Crystal; Symmetry; Case; Theory; Remark; Result; experiment
Al3InPAsSb2; Amm2; on the lattice of Al3GaPAsSb2; PBEsol+D3(BJ)-ATM; without LO-TO splitting; top optical phonon 427 cm⁻¹; -
RbMgSbI6; P312; -; BEEF-vdW; -; lowest optical phonon at the zone centre (negative if imaginary) 23.16 cm⁻¹; -
K2NaIrH6; Fm-3m; -; r2SCAN; -; volume 12.9 Å³ per atom; -
ordered Cd0.75Hg0.25S0.5Se0.5; R3m; -; HSE06; -; lowest optical phonon at the zone centre (negative if imaginary) 24.58 cm⁻¹; -
beryllium telluride (BeTe); P42/mnm; -; HSE06; -; calculated band gap 2.69 eV; BeTe (F-43m): band gap 2.8 eV (indirect)
Cs2PuBr6; P-3m1; -; HSE06; -; net moment 0.44 μB per atom; -
TiV2TaC4; R3m; -; r²SCAN+SOC; -; density of states within about 0.2 eV of the Fermi level 0.420 states/eV per atom; -
Nb3W3AlSn; R3; -; PBEsol; -; volume 16.7 Å³ per atom; -
LaIr2B2N; I4/mmm; +0.8% axial strain in the [001] direction; r2SCAN; -; mean transverse strain -0.268 %; -
Rh2CuAl3; P4/mmm; -; r2SCAN; -; resistivity times mean free path, ρλ (along c) 13.21 10⁻¹⁶ Ω m²; -
In2AlSbAs2; Cm; -; M06-SX; -; calculated band gap 0.91 eV; -
La2Pb2S3OCl2; Pm; -; PBEsol; doubtful: the cell and its end members may not have kept one structure; energy of mixing from LaPbO2Cl and LaPbS2Cl in the P21/m structure 15.22 meV/atom; -
CoNiAs; P-62m; -; AM05; -; energy of formation -0.25 eV per atom; -
B19 NbPt; -; +1.6% axial strain in the [001] direction; HSE06; without LO-TO splitting; top optical phonon 212 cm⁻¹; -
HfNb2Au; P4/mmm; -; PET-OMat-S (machine-learned potential); -; lowest optical phonon at the zone centre (negative if imaginary) 63.41 cm⁻¹; -
MgHgZn3S5; R3m; -; PET-MAD-S 1.6 (machine-learned potential); -; bulk modulus 66 GPa; -